Simulation summary

r2SCAN+rVV10 predicts that a freestanding sheet of cobalt iodide CoI3 (C2/m, No. 12) (3 monolayers) has an electron affinity of 4.72 eV. rVV10 gives a freestanding sheet of Zr-Ni-Bi compound ZrNiBi (Cmcm, No. 63) (1-layer slab) a cleavage energy of 0.61 J/m2. r²SCAN gives the (100) surface of BeCd2SeTe2 (I-4m2) (6.4 Å film) an electron affinity of 3.73 eV. PBEsol predicts that a (101) film of Hf3Si2 (about 8 Å thick, with Ti for the outermost Hf) has a work function of 3.95 eV. PBEsol predicts that the yttrium zirconium oxide Y4Zr3O12 (P-1, No. 2) has a hole mass (harmonic mean over directions) of 1.892 m_e. PBEsol predicts that a Pd substitutional on Ir (11-fold site) in Sc-Hf-Ir compound Sc2Hf2Ir3 (R-3m, No. 166) (substituted fraction x = 1/21) has a substitution energy of 0.71 eV. r2SCAN+D3(BJ) gives the hafnium titanium sulfide Hf3TiS8 (R-3m, No. 166) a lattice constant a of 7.162 Å and a lattice constant c of 17.91 Å. PBEsol predicts that a neutral Al vacancy (site 1 of 4) in NbMoAg2Al4 (Pmm2) (32-atom cell) has a density of states within about 0.4 eV of the Fermi level of 0.746 states/eV per atom. HSE06 gives Pt2Ca2SiGe (P21, No. 4) an energy of formation of -0.99 eV/atom. SOGGA gives a neutral Ag vacancy (site 5 of 6) in Ag9In4 (P-43m) (52-atom cell, Ag-rich) (remark: doubtful) a defect formation energy of 0.69 eV. SOGGA gives the (11-20) surface plane of SnGe4S2Te3 (R3m, No. 160) (t_film = 6.1 Å) an electron affinity of 4.21 eV. PET-OMat-S (machine-learned potential) predicts that Sn9Ge3Si8 (C2, No. 5) has an energy of formation of 0.13 eV/atom. rev-vdW-DF2 gives a Zr substitutional on Pt in Pt-Al compound Pt2Al3 (P-3m1, No. 164) (substituted fraction x = 1/18) (remark: doubtful: it includes the strain energy of another functional's geometry) a substitution energy of 4.29 eV. r²SCAN predicts that a Hg substitutional on Zn in Ca-Mg-Zn-Al compound CaMgZn2Al2 (P-3m1, No. 164) (substituted fraction x = 1/12) has a substitution energy of -0.14 eV. PBEsol predicts that the (10-10) surface plane of Ca-Ir-Sn compound CaIrSn (P-62m, No. 189) (t_film = 12.4 Å) has a work function of 3.04 eV. PET-OMat-S (machine-learned potential) gives neutral Hf on the vanadium site in VHf5C2N4 (P3m1, No. 156) (48-atom cell, chemical potentials of the pure elements) a defect formation energy of -1.53 eV.